| Compound | Space group | Theory | Result |
|---|---|---|---|
| GePO3N | P1, #1 | r2SCAN meta-GGA | incompressibility 40 GPa |
| Ta3Mo5C4N4 | Pmm2, #25 | r2SCAN meta-GGA | G-modulus 263 GPa; E 635 GPa |